Calculated properties

crystal  case  method  mean P–Ga distance (defect P to 4 Ga neighbours) [Å]
wurtzite gallium nitride  P-Ga pair (P_{N}–Ga_{i}), Cs geometry, charge q = +3  RPBE at r2SCAN's lattice  2.263